First-principles data

Within r2SCAN+D3(BJ), ordered ZrS$_{0.5}$Se$_{1.5}$ in Pmn2$_1$ is found to have a formation enthalpy of -1.65 eV/atom. La$_5$YP$_2$As$_4$ in C2/m was studied in DFT (PBEsol), where its formation enthalpy equals -1.54 eV/atom. Within DFT (r2SCAN), Tl$_2$HgBr$_4$ in C2/m is found to have a formation enthalpy of -0.90 eV/atom. Co$_2$Ag$_2$CuRu in C2/m was studied in DFT (r2SCAN), where its formation enthalpy equals 0.37 eV/atom. Sc$_8$SnGe$_3$Se$_4$ in R$\bar{3}$m was studied in DFT (PBEsol), where its formation enthalpy equals -1.24 eV/atom. Ba$_2$SrAu$_3$O$_6$ in C2/m was studied in r2SCAN+D3(BJ)-ATM, where its formation enthalpy equals -1.50 eV/atom. Ag3Al5 in Cm was studied in PET-OMat-S (machine-learned potential), where its formation enthalpy equals -0.05 eV/atom. Hf2Zr3Se10 in C2/m was studied in DFT (LDA) (remark: doubtful: it includes the strain energy of another functional's geometry), where its formation enthalpy equals -1.33 eV/atom. Within DFT (r2SCAN), ordered Hf$_{1.5}$Zr$_{0.5}$O in Imma is found to have a formation enthalpy of -1.83 eV/atom. SrNbNO$_2$ in I4cm was studied in RPA@r2SCAN, where its formation enthalpy equals -2.45 eV/atom. Within hybrid DFT (HSE06), KAu$_3$Sn$_3$ in Pmmn (remark: doubtful: it includes the strain energy of another functional's geometry) is found to have a formation enthalpy of -0.25 eV/atom. TiNb$_3$C$_3$ in R3m was studied in hybrid DFT (HSE06) (remark: doubtful: it includes the strain energy of another functional's geometry), where its formation enthalpy equals -0.72 eV/atom. Y2IrGe in P21/m was studied in optPBE-vdW (remark: doubtful: it includes the strain energy of another functional's geometry), where its formation enthalpy equals -0.91 eV/atom. CoPtB$_2$ in C2/m was studied in RPA@r2SCAN, where its formation enthalpy equals 0.00 eV/atom. Within MS-PBEl, a two-dimensional structure of TaNbAgS$_4$ in P3m1 (1L) (remark: doubtful: it includes the strain energy of another functional's geometry) is found to have a formation enthalpy of -0.83 eV/atom. Within hybrid DFT (HSE06), BaSrSn2F12 in R-3m is found to have a formation enthalpy of -3.18 eV/atom. lanthanum indate in P6$_3$/mmc was studied in DFT (PBEsol), where its formation enthalpy equals -2.56 eV/atom. CsRbAg6Te2S2 in Cm was studied in mBEEF (remark: doubtful: it includes the strain energy of another functional's geometry), where its formation enthalpy equals -0.56 eV/atom. B$_4$PN$_3$ in Imm2 was studied in MACE-MPA-0 (machine-learned potential) (remark: doubtful: it includes the strain energy of another functional's geometry), where its formation enthalpy equals -0.61 eV/atom. Within SevenNet-0 (machine-learned potential), ZrHf$_2$Ta$_2$Co in I$\bar{4}$m2 (remark: doubtful: it relaxed to a cell whose proportions differ from the given one's by over 8%) is found to have a formation enthalpy of -0.04 eV/atom. Within DFT (r2SCAN), La$_2$Pd$_4$Pt$_2$Ga in C2/m is found to have a formation enthalpy of -0.93 eV/atom. Within LAK, Tl$_2$Pd$_3$Se$_4$ in Fmmm (remark: doubtful: it includes the strain energy of another functional's geometry) is found to have a formation enthalpy of -0.45 eV/atom. LiAgCu$_4$Ga$_2$S$_8$ in Amm2 was studied in optPBE-vdW (remark: doubtful: it includes the strain energy of another functional's geometry), where its formation enthalpy equals -0.53 eV/atom. Within hybrid DFT (HSE06), SrCa$_3$Ge$_2$O$_8$ in Amm2 is found to have a formation enthalpy of -2.55 eV/atom. TaNi$_2$Al$_3$ in P4/mmm was studied in DFT (LDA) (remark: doubtful: it includes the strain energy of another functional's geometry), where its formation enthalpy equals -0.56 eV/atom. Within DFT (LDA), K$_2$Cd$_2$STe$_2$ in C2/m (remark: doubtful: it includes the strain energy of another functional's geometry) is found to have a formation enthalpy of -0.77 eV/atom. Within DFT (r2SCAN), BaPd$_3$Ga$_4$ in P4/mmm is found to have a formation enthalpy of -0.58 eV/atom. CaPdAs$_2$ in Cmcm was studied in optB88-vdW (remark: doubtful: it includes the strain energy of another functional's geometry), where its formation enthalpy equals -0.67 eV/atom. Within rMS-RPBEl, K$_3$NbO$_2$SeS in Cm is found to have a formation enthalpy of -1.71 eV/atom. BaSrBi$_2$Cu$_2$S$_6$ in Amm2 was studied in DFT (PBEsol), where its formation enthalpy equals -0.96 eV/atom. A two-dimensional structure of PbBi$_2$Po$_4$ in R$\bar{3}$m (1L) was studied in r2SCAN+rVV10+SOC (remark: doubtful: it includes the strain energy of another functional's geometry), where its formation enthalpy equals -0.03 eV/atom. Within DFT (PBEsol), Ti3Si2Ge4 in C2 is found to have a formation enthalpy of -0.54 eV/atom.